compound  case  functional  remark  result
GaN  lithium-for-gallium substitution neighboring a silicon-for-gallium substitution, charge 0, Cs symmetry, local vibrational mode: the 4th highest of 11, mainly a stretch of N-Si  r²SCAN  may lie within the host's longitudinal optical band  isotopic shift Δν in the harmonic approximation (³⁰Si relative to ²⁸Si at the Si atom of the defect) -4.4 1/cm
4H-SiC  magnesium-for-silicon substitution neighboring a phosphorus-for-carbon substitution, 4H polytype, charge +1, nearly C3v symmetry, local vibrational mode: the 2nd highest of 3, mostly of atoms other than the defect's Mg, in a phonon gap  r²SCAN  its lab check passed, but had no case like this; the ground state's spin is unsure  isotopic shift Δω in the harmonic approximation (¹³C relative to ¹²C at a site 2.48 Å from the Mg of the defect) -11.9 1/cm